DFT results

| Crystal | Space group | Method | p-type limit of EF − EV [eV] | Depth of the n-type pinning level below EC [eV] |
|---|---|---|---|---|
| BiSrO2Br | Cmcm, No. 63 | r2SCAN with HSE06 band edges | 0.54 | 0.82 |